First-principles data

* GaAlO₃ in R3c: MACE-MPA-0 (machine-learned potential) energy of formation -2.58 eV/atom
* Y₃ErNi₄Sb₄ in P-43m: MACE-MPA-0 (machine-learned potential) energy of formation -0.90 eV/atom
* TiGe₂TaO₆ in P4/mmm: LDA (remark: doubtful: it includes the strain energy of another functional's geometry) energy of formation -2.30 eV/atom
* B19 TiPd: optB88-vdW energy of formation -0.57 eV/atom